Relaxed structures from a DFT study of As on Se's site in MgZn7Se8 (F-43m)

They can include metastable forms and reference structures, such as a clean host or a free molecule. Learned potentials proposed many of the starting structures, and made any amorphous part.

A periodic cell (AsMg4Se31Zn28, charge -1), relaxed in HSE06:
64
Lattice="0 11.4043 0 -11.4043 0 0 0 0 11.4043" pbc="T T T"
Zn -2.861 2.845 0
Zn -0.004 5.706 0
Zn -8.559 8.544 0
Zn -5.698 11.401 -0.001
Se -4.276 1.425 1.426
Se -7.153 4.25 1.448
Se -1.427 4.274 1.423
Se -9.979 7.127 1.426
Se -7.131 9.978 1.423
Se -9.945 1.459 1.458
Se -4.245 7.158 1.456
Se -1.457 9.947 1.452
Zn -5.701 2.851 2.85
Zn -0.004 2.852 2.854
Zn -8.553 5.701 2.85
Zn -2.855 5.699 2.865
Zn -5.705 8.548 2.865
Zn -0.009 8.542 2.85
Zn -8.554 11.4 2.855
Zn -2.86 11.396 2.851
Se -7.161 1.457 4.243
Se -9.947 4.243 4.244
Se -1.459 7.167 4.236
Se -4.236 9.944 4.236
Se -1.426 1.422 4.272
Se -4.284 4.265 4.266
Se -7.139 7.121 4.267
Se -9.982 9.976 4.272
Zn -8.554 2.849 5.71
Zn -2.853 2.856 5.705
Mg -0.016 5.703 5.7
Zn -8.548 8.552 5.707
Mg -5.701 11.388 5.699
Zn -0.006 11.397 5.712
Zn -5.65 5.755 5.752
Zn -2.913 8.492 5.755
Se -9.978 1.423 7.125
Se -7.133 4.271 7.116
As -4.28 7.121 7.134
Se -1.424 9.979 7.119
Se -4.245 1.452 7.16
Se -1.447 4.231 7.164
Se -9.952 7.158 7.16
Se -7.169 9.953 7.165
Zn -2.904 5.739 8.492
Zn -5.659 8.494 8.497
Zn -8.556 11.399 8.549
Zn 0 2.844 8.551
Zn -5.703 2.861 8.552
Zn -8.542 5.702 8.551
Zn -0.017 8.55 8.558
Zn -2.854 11.386 8.556
Se -1.459 1.455 9.946
Se -4.23 4.232 9.947
Se -7.171 7.172 9.948
Se -9.949 9.947 9.947
Se -7.128 1.425 9.975
Se -9.977 4.276 9.975
Se -1.422 7.115 9.982
Se -4.288 9.982 9.983
Mg -0.001 0 11.401
Zn -8.551 2.853 11.402
Mg -5.695 5.707 11.377
Zn -2.853 8.549 11.392

A periodic cell (AsMg4Se31Zn28, charge +3, net moment 2 μB), relaxed in HSE06:
64
Lattice="0 11.4043 0 -11.4043 0 0 0 0 11.4043" pbc="T T T"
Zn -8.544 2.839 0.024
Zn -11.321 5.705 0.043
Mg -5.757 5.792 0.03
Zn -5.704 11.395 0.001
Zn -8.632 8.646 0.071
Zn -2.827 8.577 0.062
Zn -2.545 2.559 0.342
Se -9.949 1.457 1.445
Se -7.106 4.232 1.431
Se -1.41 4.329 1.448
Se -4.223 7.157 1.443
Se -7.113 9.993 1.431
Se -4.3 1.41 1.453
Se -9.951 7.137 1.457
Se -1.429 9.975 1.458
Zn -8.567 0 2.843
Zn -11.385 2.845 2.846
Zn -8.498 5.701 2.814
Zn -5.692 8.538 2.812
Zn -11.373 8.567 2.841
Zn -2.838 0 2.856
Zn -5.717 2.847 2.874
Zn -2.894 5.712 2.858
Se -7.158 1.442 4.232
Se -9.917 4.257 4.171
Se -1.436 7.133 4.216
Se -4.264 9.952 4.228
Se -1.408 1.424 4.265
Se -4.252 4.263 4.292
Se -7.107 7.152 4.27
Se -9.968 9.98 4.28
Zn -2.489 8.9 5.383
Zn -5.953 5.451 5.492
Zn -8.65 2.779 5.598
Mg -11.303 5.733 5.641
Zn -11.375 0.014 5.694
Mg -5.679 0.031 5.699
Zn -2.83 2.81 5.682
Zn -8.553 8.565 5.695
Se -9.951 1.396 7.127
Se -7.293 4.236 7.101
Se -1.308 4.18 7.053
Se -9.938 7.192 7.146
Se -7.119 9.941 7.137
Se -4.23 1.482 7.159
Se -1.402 10.026 7.169
As -4.831 6.416 7.825
Zn -5.849 2.761 8.399
Zn -8.496 0.018 8.546
Zn -11.316 8.614 8.535
Zn -2.9 0.002 8.552
Zn -11.317 2.813 8.559
Zn -8.664 5.7 8.56
Zn -2.216 5.571 8.687
Zn -5.951 8.741 8.828
Se -4.441 4.71 9.414
Se -1.489 1.49 9.906
Se -9.912 10.01 9.93
Se -7.095 1.445 9.991
Se -9.981 4.252 10.006
Se -7.309 7.154 10.004
Se -1.294 7.231 10.048
Se -4.249 9.961 9.999
Mg -11.4 0.026 11.37

A periodic cell (AsMg4Se31Zn28, charge +3, net moment 2 μB), relaxed in DD-RSH-CAM:
64
Lattice="0 11.4043 0 -11.4043 0 0 0 0 11.4043" pbc="T T T"
Zn -8.544 2.839 0.025
Zn -11.32 5.709 0.049
Mg -5.757 5.793 0.029
Zn -5.703 11.396 0.003
Zn -8.631 8.646 0.066
Zn -2.825 8.578 0.064
Zn -2.566 2.576 0.318
Se -4.303 1.411 1.45
Se -9.958 1.451 1.436
Se -7.095 4.238 1.422
Se -1.419 4.334 1.44
Se -4.231 7.152 1.433
Se -7.115 9.996 1.429
Se -9.95 7.141 1.46
Se -1.425 9.984 1.455
Zn -8.573 -0.001 2.844
Zn -11.391 2.846 2.84
Zn -8.492 5.704 2.809
Zn -5.694 8.541 2.807
Zn -11.378 8.565 2.844
Zn -5.715 2.847 2.872
Zn -2.896 5.713 2.857
Zn -2.846 11.401 2.858
Se -7.152 1.437 4.236
Se -9.92 4.263 4.167
Se -1.436 7.121 4.227
Se -4.277 9.952 4.238
Se -1.41 1.421 4.265
Se -4.25 4.26 4.292
Se -7.107 7.156 4.27
Se -9.974 9.978 4.285
Zn -2.508 8.881 5.397
Zn -5.956 5.446 5.477
Zn -8.648 2.782 5.597
Mg -11.298 5.73 5.633
Zn -11.381 0.011 5.7
Mg -5.68 0.034 5.694
Zn -2.826 2.809 5.683
Zn -8.555 8.566 5.695
Se -1.294 4.184 7.038
Se -9.95 1.393 7.124
Se -4.236 1.475 7.147
Se -7.285 4.24 7.108
Se -9.95 7.185 7.138
Se -7.112 9.952 7.125
Se -1.413 10.019 7.175
As -4.832 6.386 7.858
Zn -5.837 2.762 8.403
Zn -8.489 0.026 8.542
Zn -11.309 8.622 8.537
Zn -2.904 0.006 8.554
Zn -11.317 2.809 8.554
Zn -8.67 5.7 8.56
Zn -2.191 5.566 8.692
Zn -5.955 8.762 8.828
Se -4.415 4.692 9.451
Se -1.484 1.485 9.906
Se -9.912 10.027 9.937
Se -7.089 1.449 9.994
Se -9.988 4.251 10.008
Se -7.295 7.147 10.002
Se -4.247 9.962 10.003
Se -1.285 7.239 10.053
Mg -0.001 0.028 11.369

A periodic cell (AsMg4Se31Zn28, charge +2, net moment 1 μB), relaxed in DD-RSH-CAM with forces of up to 0.11 eV/Å left:
64
Lattice="0 11.4043 0 -11.4043 0 0 0 0 11.4043" pbc="T T T"
Mg -0.005 0.013 0.001
Zn -2.831 2.84 0.014
Mg -5.715 5.674 0.039
Zn -11.331 5.622 0.053
Zn -8.654 8.555 0.064
Zn -5.993 0.27 0.276
Se -9.947 1.446 1.444
Se -4.254 1.423 1.441
Se -1.428 4.268 1.441
Se -4.244 7.149 1.417
Se -7.125 9.925 1.438
Se -1.503 9.959 1.396
Se -7.171 4.236 1.47
Se -10.025 7.126 1.484
Zn -8.556 0.002 2.847
Zn -8.577 5.705 2.849
Zn -2.839 5.732 2.833
Zn -5.621 8.556 2.849
Zn -0.095 8.557 2.848
Zn -5.701 2.849 2.858
Zn -11.378 2.862 2.852
Zn -2.833 11.39 2.868
Se -7.164 1.462 4.25
Se -7.121 7.175 4.248
Se -9.997 9.974 4.198
Se -1.424 1.454 4.251
Se -9.956 4.271 4.272
Se -4.243 4.278 4.263
Se -1.519 7.18 4.295
Se -4.243 9.976 4.261
Zn -6.005 5.416 5.411
Zn -11.295 0.099 5.601
Zn -8.645 8.541 5.642
Mg -5.707 0.017 5.677
Zn -2.841 2.835 5.714
Zn -8.555 2.866 5.708
Mg -0.042 5.704 5.692
Zn -2.759 8.732 5.723
Se -4.245 1.428 7.133
Se -9.984 1.493 7.127
Se -9.952 7.125 7.122
Se -7.271 10.006 7.062
Se -1.202 10.065 7.061
Se -7.11 4.266 7.182
Se -1.523 4.297 7.167
As -3.886 7.717 7.729
Zn -2.721 0.011 8.386
Zn -8.629 0.035 8.545
Zn -0.081 2.843 8.543
Zn -8.651 5.642 8.54
Zn -11.32 8.569 8.53
Zn -5.631 2.83 8.552
Zn -6.267 8.592 8.659
Zn -2.798 5.626 8.758
Se -4.02 9.459 9.407
Se -7.126 1.429 9.928
Se -1.498 1.414 9.95
Se -10.008 4.203 9.968
Se -4.274 4.217 10.015
Se -1.258 7.087 9.992
Se -9.941 9.972 9.971
Se -7.315 7.037 10.062
Zn -8.561 2.846 11.402
Zn -2.749 8.414 11.394

A periodic cell (AsMg4Se31Zn28, charge +1), relaxed in DD-RSH-CAM:
64
Lattice="0 11.4043 0 -11.4043 0 0 0 0 11.4043" pbc="T T T"
Mg -0.018 0.021 0.014
Zn -8.539 2.85 0.012
Zn -11.309 5.626 0.091
Zn -8.642 8.566 0.051
Zn -5.958 0.236 0.246
Se -4.251 1.439 1.435
Se -4.229 7.154 1.403
Se -7.117 9.932 1.447
Se -1.514 9.952 1.39
Se -9.939 1.45 1.452
Se -7.143 4.26 1.463
Se -1.427 4.26 1.455
Se -9.992 7.136 1.508
Zn -2.839 5.739 2.836
Zn -5.599 8.558 2.847
Zn -0.101 8.558 2.841
Zn -8.546 0.006 2.858
Zn -11.379 2.859 2.864
Zn -5.693 2.868 2.868
Zn -8.544 5.713 2.869
Zn -2.835 11.391 2.862
Se -10.013 9.988 4.192
Se -7.151 1.47 4.256
Se -1.427 1.452 4.261
Se -9.94 4.27 4.27
Se -4.248 4.299 4.298
Se -7.108 7.192 4.269
Se -1.511 7.181 4.294
Se -4.228 9.975 4.267
Zn -5.963 5.488 5.498
Zn -11.312 0.088 5.632
Zn -8.657 8.569 5.647
Zn -2.84 2.834 5.741
Zn -8.551 2.865 5.721
Mg -0.041 5.698 5.693
Mg -5.708 11.402 5.691
Zn -2.799 8.665 5.784
Se -9.997 1.506 7.14
Se -9.946 7.121 7.124
Se -7.324 10.048 7.066
Se -1.212 10.035 7.061
Se -4.234 1.403 7.153
Se -7.112 4.263 7.199
Se -1.511 4.299 7.175
As -4.065 7.645 7.634
Zn -6.249 8.372 8.366
Zn -2.757 11.317 8.435
Zn -11.343 8.547 8.55
Zn -8.641 0.047 8.569
Zn -5.597 2.844 8.566
Zn -0.101 2.848 8.558
Zn -8.652 5.646 8.576
Zn -2.802 5.793 8.656
Se -4.068 9.413 9.411
Se -7.111 1.44 9.936
Se -1.515 1.397 9.947
Se -10.006 4.189 9.992
Se -4.222 4.272 9.97
Se -7.321 7.075 10.047
Se -1.213 7.059 10.036
Se -9.959 9.982 9.983
Zn -2.757 8.436 11.316
Zn -2.837 2.865 11.391
Mg -5.703 5.699 11.394

A periodic cell (AsMg4Se31Zn28, net moment 1 μB), relaxed in DD-RSH-CAM with forces of up to 0.11 eV/Å left:
64
Lattice="0 11.4043 0 -11.4043 0 0 0 0 11.4043" pbc="T T T"
Mg -11.397 0.006 0.002
Zn -2.853 2.838 0.01
Zn -8.543 2.861 0.021
Zn -8.566 8.55 0.01
Se -4.283 1.422 1.425
Se -1.428 4.27 1.429
Se -9.981 7.12 1.425
Se -7.133 9.975 1.429
Se -1.452 9.951 1.424
Se -9.95 1.454 1.451
Se -7.129 4.274 1.454
Se -4.253 7.15 1.45
Zn -0.004 8.557 2.833
Zn -2.846 11.399 2.833
Zn -8.547 0.005 2.852
Zn -11.397 2.856 2.852
Zn -5.7 2.861 2.86
Zn -8.542 5.703 2.86
Zn -2.841 5.714 2.853
Zn -5.689 8.562 2.853
Se -1.431 7.157 4.235
Se -4.247 9.972 4.234
Se -1.421 1.426 4.257
Se -7.144 1.46 4.254
Se -9.944 4.259 4.254
Se -4.26 4.299 4.305
Se -7.103 7.142 4.306
Se -9.977 9.982 4.258
Zn -11.402 0.001 5.69
Mg -5.694 0.003 5.693
Zn -8.561 2.842 5.702
Zn -2.836 2.831 5.707
Zn -5.757 5.643 5.738
Mg -11.4 5.71 5.692
Zn -8.571 8.566 5.707
Zn -2.846 8.558 5.698
Se -9.979 1.425 7.125
Se -1.402 4.212 7.128
Se -7.192 10.002 7.128
Se -1.411 9.992 7.128
Se -4.253 1.447 7.152
Se -7.151 4.252 7.169
Se -9.957 7.15 7.152
As -4.216 7.189 7.162
Zn -2.873 5.614 8.483
Zn -5.788 8.532 8.484
Zn -8.574 0.008 8.569
Zn -11.396 2.83 8.569
Zn -5.697 2.831 8.574
Zn -8.572 5.707 8.574
Zn -0.01 8.549 8.554
Zn -2.854 11.393 8.554
Se -1.459 7.104 9.939
Se -4.298 9.946 9.94
Se -7.136 1.423 9.991
Se -1.452 1.44 9.963
Se -4.255 4.228 9.97
Se -9.98 4.267 9.991
Se -7.175 7.149 9.969
Se -9.963 9.951 9.963
Mg -5.691 5.712 11.387
Zn -0.02 5.693 11.395
Zn -2.862 8.542 11.384
Zn -5.71 11.384 11.395

A periodic cell (AsMg4Se31Zn28, charge -1), relaxed in DD-RSH-CAM:
64
Lattice="0 11.4043 0 -11.4043 0 0 0 0 11.4043" pbc="T T T"
Zn -2.861 2.845 0.003
Zn -0.004 5.706 0
Zn -8.559 8.544 0.002
Zn -5.699 11.4 -0.001
Se -4.278 1.424 1.426
Se -9.952 1.452 1.45
Se -7.145 4.259 1.44
Se -1.427 4.274 1.423
Se -9.98 7.126 1.426
Se -4.253 7.151 1.448
Se -7.131 9.978 1.423
Se -1.449 9.955 1.444
Zn -5.699 2.852 2.849
Zn -8.552 5.703 2.849
Zn -0.007 8.543 2.849
Zn -0.006 2.851 2.855
Zn -2.855 5.696 2.865
Zn -5.708 8.547 2.865
Zn -8.554 11.397 2.855
Zn -2.859 11.398 2.85
Se -1.451 7.16 4.243
Se -4.243 9.952 4.243
Se -7.153 1.45 4.25
Se -1.426 1.42 4.274
Se -9.954 4.251 4.251
Se -4.285 4.265 4.268
Se -7.139 7.119 4.268
Se -9.983 9.976 4.273
Zn -8.555 2.848 5.713
Zn -2.852 2.857 5.703
Mg -0.015 5.704 5.699
Zn -8.547 8.553 5.705
Mg -5.7 11.389 5.698
Zn -0.006 11.397 5.712
Zn -5.65 5.755 5.753
Zn -2.913 8.492 5.758
Se -9.979 1.422 7.125
Se -7.133 4.271 7.116
As -4.282 7.119 7.134
Se -1.424 9.979 7.119
Se -4.252 1.445 7.152
Se -1.439 4.239 7.156
Se -9.959 7.151 7.153
Se -7.161 9.961 7.157
Zn -11.403 2.845 8.549
Zn -2.903 5.741 8.49
Zn -5.657 8.495 8.496
Zn -8.555 11.401 8.548
Zn -5.705 2.86 8.552
Zn -8.542 5.699 8.552
Zn -0.019 8.55 8.558
Zn -2.854 11.383 8.556
Se -7.128 1.424 9.977
Se -1.451 1.448 9.953
Se -4.237 4.24 9.954
Se -9.979 4.276 9.977
Se -1.422 7.114 9.984
Se -7.164 7.165 9.955
Se -9.956 9.954 9.954
Se -4.29 9.981 9.985
Mg 0 0.001 11.4
Zn -8.55 2.854 11.4
Mg -5.694 5.708 11.376
Zn -2.852 8.55 11.39

A periodic cell (AsMg4Se31Zn28, charge +3), relaxed in DD-RSH-CAM:
64
Lattice="0 11.4043 0 -11.4043 0 0 0 0 11.4043" pbc="T T T"
Mg -0.002 0.015 0.009
Zn -2.793 8.501 0.035
Zn -2.851 2.711 0.104
Zn -11.311 5.494 0.081
Mg -5.735 5.713 0.071
Zn -8.633 8.528 0.06
Zn -6.038 0.275 0.29
Se -9.951 1.468 1.426
Se -7.204 4.242 1.448
Se -1.487 4.278 1.421
Se -10.11 7.128 1.4
Se -4.234 7.168 1.418
Se -1.494 9.97 1.42
Se -4.281 1.325 1.517
Se -7.12 9.901 1.453
Zn -8.556 0.014 2.82
Zn -5.727 2.849 2.833
Zn -11.394 2.872 2.817
Zn -8.642 5.699 2.794
Zn -2.855 5.757 2.855
Zn -5.604 8.559 2.888
Zn -0.095 8.566 2.862
Zn -2.87 11.286 2.969
Se -7.156 1.45 4.236
Se -1.446 1.467 4.204
Se -9.973 4.262 4.248
Se -4.259 4.277 4.23
Se -7.166 7.156 4.183
Se -9.986 9.986 4.176
Se -1.483 7.161 4.301
Se -4.205 9.838 4.419
Zn -6.027 5.419 5.353
Zn -11.258 0.175 5.525
Zn -8.623 8.545 5.605
Mg -5.689 0.013 5.664
Zn -2.867 2.822 5.668
Zn -8.521 2.894 5.671
Mg -0.017 5.702 5.691
Zn -2.585 8.664 5.864
Se -7.272 10.017 7.043
Se -1.156 10.208 7.046
Se -4.258 1.448 7.122
Se -9.963 1.534 7.087
Se -1.522 4.268 7.133
Se -9.944 7.158 7.089
Se -7.1 4.299 7.162
As -3.375 7.63 8.113
Zn -2.727 0.064 8.387
Zn -11.213 8.73 8.417
Zn -8.652 0.05 8.498
Zn -5.697 2.798 8.526
Zn -0.075 2.819 8.516
Zn -8.622 5.703 8.497
Zn -2.879 5.218 8.841
Zn -6.317 8.817 8.81
Se -4.068 9.535 9.451
Se -1.461 7.26 9.659
Se -7.164 1.413 9.924
Se -10.014 4.248 9.899
Se -1.483 1.425 9.962
Se -7.272 7.065 10.026
Se -9.907 9.992 9.992
Se -4.396 4.055 10.17
Zn -8.585 2.864 11.368

A periodic cell (AsMg4Se31Zn28, charge +3), relaxed in HSE06 with forces of up to 0.12 eV/Å left:
64
Lattice="0 11.4043 0 -11.4043 0 0 0 0 11.4043" pbc="T T T"
Mg -0.006 0.016 0.009
Zn -2.794 8.495 0.029
Zn -2.851 2.713 0.093
Zn -11.272 5.461 0.119
Mg -5.734 5.71 0.068
Zn -8.628 8.539 0.052
Zn -6.056 0.295 0.307
Se -9.947 1.472 1.431
Se -1.484 4.263 1.43
Se -10.087 7.135 1.403
Se -4.229 7.171 1.426
Se -1.5 9.96 1.426
Se -4.286 1.34 1.512
Se -7.206 4.237 1.451
Se -7.125 9.912 1.459
Zn -8.56 0.02 2.825
Zn -5.735 2.848 2.834
Zn -11.391 2.865 2.826
Zn -8.636 5.692 2.8
Zn -2.855 5.752 2.857
Zn -5.609 8.557 2.888
Zn -0.087 8.569 2.861
Zn -2.871 11.296 2.961
Se -7.165 1.458 4.233
Se -1.445 1.462 4.212
Se -9.966 4.257 4.245
Se -4.265 4.271 4.228
Se -7.167 7.153 4.188
Se -9.985 9.99 4.182
Se -1.482 7.169 4.291
Se -4.199 9.843 4.404
Zn -6.045 5.397 5.34
Zn -11.261 0.171 5.533
Zn -8.623 8.548 5.606
Mg -5.689 0.019 5.665
Zn -2.87 2.821 5.668
Zn -8.531 2.885 5.672
Mg -0.019 5.698 5.696
Zn -2.585 8.67 5.856
Se -7.28 10.021 7.049
Se -1.156 10.206 7.044
Se -9.965 1.525 7.095
Se -4.25 1.455 7.13
Se -1.53 4.254 7.145
Se -9.938 7.164 7.093
Se -7.108 4.287 7.155
As -3.368 7.622 8.081
Zn -2.725 0.06 8.383
Zn -11.212 8.732 8.417
Zn -8.651 0.054 8.507
Zn -5.697 2.798 8.527
Zn -0.07 2.818 8.52
Zn -8.619 5.703 8.495
Zn -2.897 5.237 8.818
Zn -6.32 8.821 8.809
Se -4.071 9.53 9.44
Se -1.455 7.269 9.662
Se -7.166 1.421 9.929
Se -10.003 4.244 9.9
Se -1.488 1.428 9.95
Se -7.277 7.072 10.021
Se -9.91 9.994 9.986
Se -4.382 4.057 10.15
Zn -8.584 2.862 11.375
